Calculated properties

| Crystal | Symmetry | Functional | Remark | Maximum zone-center phonon frequency (no LO-TO splitting) [cm^-1] |
|---|---|---|---|---|
| BaMn2Sn2 | I4/mmm | DFT-PBEsol | doubtful: a reported test of magnetic order or of stability may not show what is said of it; without LO-TO splitting | 213 |